Calculated properties

compound, case, method, remark, quadrupole coupling C_Q of ¹¹⁵In [MHz], field-gradient asymmetry η
amorphous InGaZnO4 cooled from the melt at 270 K/ps, "In atom (with a share of the trapped electrons; neighbours O at 2.05, 2.21, 2.23, 2.26 and 2.39 Å; nearest metal In at 2.83 Å; 3.67 Å from the defect) at interstitial H (charge -1; as a hydroxyl; nearest metals Ga at 2.5 Å, In at 2.7 Å, Zn at 3.0 Å, In at 3.4 Å and In at 3.5 Å)", LAK on r²SCAN geometries, "such values missed their lab check, which had only other elements; a learned potential made the glass; it may ionize in a larger cell; metals trap two of the electrons, and in HSE06 such forms are almost never as stable as charge +1", -244, 0.24